First-principles data

crystal; space group; system; functional; remark; result
FeNb₆Sb₂; P6̄2m; at the lattice parameters of Zr₆FeSb₂; PBEsol+DMFT; -; "largest long-lived d-shell local moment in the paramagnetic state 0.302 Bohr magnetons; largest instantaneous d-shell magnetic moment 1.867 Bohr magnetons; mass enhancement m*/m 1.208"
C₁₀H₂₄N₂NiO₆; C2; -; SCAN; -; magnetic moment per atom 0.05 Bohr magnetons per atom
BaGeTeO₆; P6̄c2; -; MN12-SX; -; calculated energy band gap 4.98 eV
Co₂WMnTi₈; C2/m; shear strain of +4.5% between the [100] and [010] directions; vdW-DF-cx; -; N(E) within ~0.4 eV of EF 1.353 states/eV per atom
rock-salt ScN; Fm3̄m; -0.75% (110) biaxial strain; PBEsol; -; "N(E) within ~0.2 eV of EF 0.031 states/eV per atom; energy difference ΔE with respect to the unstrained lattice 1.951 meV per atom; average of the two in-plane principal stresses (tension taken as positive) -3.781 GPa"
Sn6Ge5Si5; P3m1; +1% biaxial strain in the (0001) plane; PET-OMat-S+D3(BJ) (machine-learned potential); -; V/N 27.0 Å^3/atom
IrPt₉Mg₂; P4/mmm; -; r2SCAN+rVV10; -; ΔHf -0.38 eV atom⁻¹
CuLaCaSSe₂; Cmcm; -; PBEsol; -; "θD from the mean sound velocity 262.6 K; hole effective mass (harmonic mean over directions) 0.708 m_0"
PtCu6Al7; P2/m; -; LDA; doubtful: it includes the strain energy of another functional's geometry; ΔHf -0.30 eV atom⁻¹
BiNiNb₂; P2₁/m; -; HSEsol+SOC; -; V/N 17.5 Å^3/atom
SnAg₅; Amm2; -; PBEsol; -; V/N 17.8 Å^3/atom
Ni₂Ca₃O₅; Cmmm; -; r²SCAN; -; magnetic moment per atom 0.01 Bohr magnetons per atom
AlScY₂O₆; R3̄; uniaxial strain ε = +0.8% along [0001]; PBEsol; -; "lowest zone-centre optic mode frequency (negative when imaginary) 119.1 cm-1; average high-frequency dielectric constant 4.493; isotropically averaged refractive index n(λ → ∞) 2.120; refractive index difference ne − no -0.130"
In₂Au₃Pd₃; Pmmm; -; MACE-MPA-0 (machine-learned potential); -; ΔHf -0.36 eV atom⁻¹
C₁₆H₄F₁₀N₄; P1̄; pressure: 2 GPa; rVV10; -; me* 2.57 m_0
LuSrF₅; C2/c; -; PET-MAD-S 1.6 (machine-learned potential); without LO-TO splitting; ω_max(Γ) 465 cm-1
SnSb₃; I4/mmm; -; SevenNet-0 (machine-learned potential); -; ΔHf 0.02 eV atom⁻¹
ordered Cd₀.₇₅Zn₀.₂₅S₀.₂₅Se₀.₇₅; P3m1; -; PBEsol; -; "GH 16.37 GPa; Hill Young's modulus EH 44.68 GPa; C11 73.85 GPa; C12 44.34 GPa; C13 40.81 GPa"
HfNb₃O₈; Pmmm; uniaxial strain ε = -2% along [100]; PBEsol; -; "N(E) within ~0.4 eV of EF 0.415 states/eV per atom; energy difference ΔE with respect to the unstrained lattice 3.655 meV per atom; applied uniaxial stress (σ > 0 for tension) -5.286 GPa"
AuRbC₂; P4₂/mmc; -; PBEsol; -; V/N 26.4 Å^3/atom
C14H10Cl4FeO2S7; P-1; at 4 GPa; HISS; -; calculated energy band gap 0.55 eV
ZnBe₄Te₅; I4̄m2; -; PBEsol; -; me* 0.38 m_0
InSc₂S; R3̄m; -; MACE-MPA-0 (machine-learned potential); -; "GH 42.50 GPa; Hill Young's modulus EH 107.5 GPa; C11 127.0 GPa; C12 42.13 GPa; C13 52.76 GPa; C33 137.8 GPa"
SnGeSi; P3̄m1; -; SevenNet-l3i5 (machine-learned potential); -; ΔHf 0.09 eV atom⁻¹